{"compound": "tetragonal HfTi2InC", "space_group": "#123", "method": "PBEsol", "mean density of states in a window of roughly ±0.4 eV centred on E_F [states/eV per atom]": 0.711}
{"compound": "trigonal WNbC2", "space_group": "#157", "method": "r²SCAN+SOC", "mean density of states in a window of roughly ±0.4 eV centred on E_F [states/eV per atom]": 0.307}
{"compound": "ZrSn3Se8", "space_group": "P2/m", "system": "on the lattice of VSn3Se8", "method": "r2SCAN", "mean density of states in a window of roughly ±0.4 eV centred on E_F [states/eV per atom]": 0.203}
{"compound": "TiNi2Al3", "space_group": "P4/mmm", "method": "PBEsol+SOC", "mean density of states in a window of roughly ±0.4 eV centred on E_F [states/eV per atom]": 0.573}
{"compound": "NiWB2", "space_group": "Pm", "method": "HISS", "mean density of states in a window of roughly ±0.4 eV centred on E_F [states/eV per atom]": 0.258, "maximum zone-centre vibrational frequency of the computational cell [cm-1]": 773.7}
{"compound": "orthorhombic Nb4Mo3Pt", "space_group": "#47", "method": "PBEsol", "mean density of states in a window of roughly ±0.4 eV centred on E_F [states/eV per atom]": 0.724}
{"compound": "VW2MoSi8", "space_group": "Pmmm", "method": "HSE06", "mean density of states in a window of roughly ±0.4 eV centred on E_F [states/eV per atom]": 0.211}
{"compound": "orthorhombic Cu2SnSeTe2", "space_group": "#36", "method": "r²SCAN+rVV10", "mean density of states in a window of roughly ±0.4 eV centred on E_F [states/eV per atom]": 0.240}
{"compound": "rock-salt AlAs", "space_group": "#225", "method": "HSE06", "mean density of states in a window of roughly ±0.4 eV centred on E_F [states/eV per atom]": 0.300}
{"compound": "tetragonal V2CuPd5", "space_group": "#139", "method": "PBEsol", "mean density of states in a window of roughly ±0.4 eV centred on E_F [states/eV per atom]": 0.888, "arithmetic mean of the Voigt and Reuss shear moduli [GPa]": 74.68, "E_VRH [GPa]": 199.4, "maximum zone-centre vibrational frequency of the computational cell [cm-1]": 280.2, "E_mix (ref. VCu3 and VPd3, both P4/mmm) [meV/atom]": -39.01, "Poisson's ratio (Voigt–Reuss–Hill average)": 0.335}
{"compound": "hexagonal Al2InP3", "space_group": "#182", "system": "under biaxial strain of -1.2% in the (10-10) plane", "method": "HSE06", "mean density of states in a window of roughly ±0.4 eV centred on E_F [states/eV per atom]": 0.230, "strain energy per atom [meV/atom]": 2.876, "mean in-plane stress (negative in compression) [GPa]": -2.310}
{"compound": "rhombohedral YTiBr6", "space_group": "#146", "method": "LDA", "mean density of states in a window of roughly ±0.4 eV centred on E_F [states/eV per atom]": 0.539, "spin polarization around the Fermi energy [%]": 89.09, "maximum spin magnetic moment on a single atom [Bohr magnetons]": 0.875}
{"compound": "VMoP2", "space_group": "Pmm2", "system": "1 + 1 superlattice", "method": "r2SCAN", "mean density of states in a window of roughly ±0.4 eV centred on E_F [states/eV per atom]": 0.498, "Drude ħω_p (rms average over x, y and z) [eV]": 4.029, "directionally averaged resistivity–mean free path product [10⁻¹⁶ Ω m²]": 12.81}
{"compound": "CaAg2Se4", "space_group": "I41/a", "method": "TM", "remark": "doubtful: the average over energy may be far from the value at the Fermi level itself, and can even change the other way", "mean density of states in a window of roughly ±0.4 eV centred on E_F [states/eV per atom]": 0.324}
{"compound": "orthorhombic La2Ni3PdAs4", "space_group": "#21", "method": "HISS+SOC", "mean density of states in a window of roughly ±0.4 eV centred on E_F [states/eV per atom]": 0.255}
{"compound": "trigonal Ti2Mo2SSe7", "space_group": "#156", "method": "r²SCAN+rVV10", "mean density of states in a window of roughly ±0.4 eV centred on E_F [states/eV per atom]": 0.256}
{"compound": "Pb3C2Ge", "space_group": "Cm", "method": "r²SCAN+SOC", "mean density of states in a window of roughly ±0.4 eV centred on E_F [states/eV per atom]": 0.152}
{"compound": "hexagonal HfNb5N6", "space_group": "#187", "method": "r2SCAN", "mean density of states in a window of roughly ±0.4 eV centred on E_F [states/eV per atom]": 0.224}
{"compound": "Ti4Si3GeTe4", "space_group": "I-42m", "method": "LDA", "mean density of states in a window of roughly ±0.4 eV centred on E_F [states/eV per atom]": 0.342}
{"compound": "EuRuIrGe2", "space_group": "F222", "method": "PBEsol", "mean density of states in a window of roughly ±0.4 eV centred on E_F [states/eV per atom]": 1.565, "spin polarization around the Fermi energy [%]": 73.34, "maximum zone-centre vibrational frequency of the computational cell [cm-1]": 276.2, "maximum spin magnetic moment on a single atom [Bohr magnetons]": 6.692}
{"compound": "trigonal Mo3SnS7Te", "space_group": "#156", "system": "+1% [1-100] uniaxial strain, lateral dimensions fixed", "method": "HSE06+D3(BJ)", "mean density of states in a window of roughly ±0.4 eV centred on E_F [states/eV per atom]": 0.057, "strain energy per atom [meV/atom]": 1.248, "uniaxial stress (tension positive) [GPa]": 2.153}
{"compound": "orthorhombic SrAgCuSi2", "space_group": "#22", "method": "HSE06", "mean density of states in a window of roughly ±0.4 eV centred on E_F [states/eV per atom]": 0.272}
{"compound": "monoclinic Zr2GaN", "space_group": "#12", "method": "LDA (VWN)", "mean density of states in a window of roughly ±0.4 eV centred on E_F [states/eV per atom]": 0.387}
{"compound": "tetragonal Pt4Pd6LiCu", "space_group": "#139", "method": "LDA", "mean density of states in a window of roughly ±0.4 eV centred on E_F [states/eV per atom]": 1.309}
{"compound": "LuTi2Al2Ga2", "space_group": "Imm2", "method": "PBEsol", "mean density of states in a window of roughly ±0.4 eV centred on E_F [states/eV per atom]": 0.839, "arithmetic mean of the Voigt and Reuss shear moduli [GPa]": 68.67, "E_VRH [GPa]": 169.2, "maximum zone-centre vibrational frequency of the computational cell [cm-1]": 383.9, "E_mix (ref. LuTi2Ga4 and LuTi2Al4, both I4/mmm) [meV/atom]": -2.063, "Poisson's ratio (Voigt–Reuss–Hill average)": 0.232}
{"compound": "AlB2-type ScB2", "space_group": "P6/mmm", "method": "PBEsol", "mean density of states in a window of roughly ±0.4 eV centred on E_F [states/eV per atom]": 0.292}
{"compound": "antiperovskite Sc3InN", "space_group": "Pm-3m", "method": "LDA", "mean density of states in a window of roughly ±0.4 eV centred on E_F [states/eV per atom]": 0.444}
{"compound": "orthorhombic V3Cr4W5", "space_group": "#44", "method": "BEEF-vdW", "mean density of states in a window of roughly ±0.4 eV centred on E_F [states/eV per atom]": 0.611, "E_mix (ref. VW3 and VCr3, both Fm-3m) [meV/atom]": 47.18}
{"compound": "orthorhombic WAlS4", "space_group": "#65", "method": "HSE06", "mean density of states in a window of roughly ±0.4 eV centred on E_F [states/eV per atom]": 0.408}
{"compound": "rhombohedral W3Ta", "space_group": "#166", "system": "constrained to the W3Fe lattice", "method": "LDA", "mean density of states in a window of roughly ±0.4 eV centred on E_F [states/eV per atom]": 0.375}
{"compound": "monoclinic Ni2Cu3Al2", "space_group": "#12", "method": "r²SCAN+rVV10", "mean density of states in a window of roughly ±0.4 eV centred on E_F [states/eV per atom]": 0.390}
{"compound": "LuCo2", "space_group": "I41/amd", "method": "PBEsol", "remark": "doubtful", "mean density of states in a window of roughly ±0.4 eV centred on E_F [states/eV per atom]": 1.224, "spin polarization around the Fermi energy [%]": -44.99, "maximum spin magnetic moment on a single atom [Bohr magnetons]": 1.061}